Computed values

| Compound | Symmetry | Method | Result |
|---|---|---|---|
| Ca3Ce2ThP6 | C2/m | r2SCAN+rVV10 | cerium 5d occupation number per atom 2.3; cerium 4f occupation number per atom 1.0; centroid of the occupied Ce 4f PDOS (E_VBM = 0) -0.52 eV; thorium 6d occupation number per atom 2.5; thorium 5f occupation number per atom 0.5; centroid of the occupied Th 5f PDOS (E_VBM = 0) -0.82 eV |
| K3Ac3US8 | R-3m | r2SCAN+rVV10 | potassium 3p occupation number per atom 6.0; centroid of the occupied K 3p PDOS (E_VBM = 0) -13.81 eV; actinium 6d occupation number per atom 1.7; actinium 5f occupation number per atom 0.4; centroid of the occupied Ac 5f PDOS (E_VBM = 0) -2.94 eV; uranium 6d occupation number per atom 2.3 |
| La8SnGe5 | I-4 | r²SCAN | lanthanum 5d occupation number per atom 2.0; barycentre of the filled part of the La 5d band referenced to the Fermi energy -1.83 eV; lanthanum 4f occupation number per atom 0.1; barycentre of the filled part of the La 4f band referenced to the Fermi energy -1.14 eV; tin 5s occupation number per atom 1.3; barycentre of the filled part of the Sn 5s band referenced to the Fermi energy -6.84 eV |
| Nb2V5Mo5 | C2/m | r²SCAN | niobium 4d occupation number per atom 4.3; barycentre of the filled part of the Nb 4d band referenced to the Fermi energy -2.12 eV; vanadium 3d occupation number per atom 3.8; barycentre of the filled part of the V 3d band referenced to the Fermi energy -1.50 eV; molybdenum 4d occupation number per atom 5.3; barycentre of the filled part of the Mo 4d band referenced to the Fermi energy -2.20 eV |
| Sr2Sb2O2Se3 | C2/m | r²SCAN | selenium 4p occupation number per atom 4.8; centroid of the occupied Se 4p PDOS (E_VBM = 0) -2.71 eV |
| Hg4TeSe2S | I-42m | r2SCAN+rVV10 | mercury 5d occupation number per atom 10; barycentre of the filled part of the Hg 5d band referenced to the Fermi energy -6.78 eV; tellurium 5s occupation number per atom 1.9; barycentre of the filled part of the Te 5s band referenced to the Fermi energy -11.20 eV; tellurium 5p occupation number per atom 4.8; barycentre of the filled part of the Te 5p band referenced to the Fermi energy -2.27 eV |
| La5Te6 | C2/m | r2SCAN+rVV10 | lanthanum 5d occupation number per atom 2.1; lanthanum 4f occupation number per atom 0.2; barycentre of the filled part of the La 4f band referenced to the Fermi energy -2.39 eV; tellurium 5s occupation number per atom 1.6; barycentre of the filled part of the Te 5s band referenced to the Fermi energy -11.78 eV; tellurium 5p occupation number per atom 4.4 |
| Ni2FeGe | P4/mmm | r²SCAN | nickel 3d occupation number per atom 8.9; barycentre of the filled part of the Ni 3d band referenced to the Fermi energy -2.14 eV; iron 3d occupation number per atom 6.7; barycentre of the filled part of the Fe 3d band referenced to the Fermi energy -3.24 eV; germanium 4s occupation number per atom 1.5; barycentre of the filled part of the Ge 4s band referenced to the Fermi energy -9.85 eV |